one HF molecule on free-standing monolayer h-BN with a four-atom hole (one N and its three neighbours) whose 6 rim atoms are replaced by O, in its physisorption well
functional: HSE06-D3(BJ) on r2SCAN+rVV10 geometries
calculated E_gap(Γ) for a sheet supercell of 68 atoms: 5.91 eV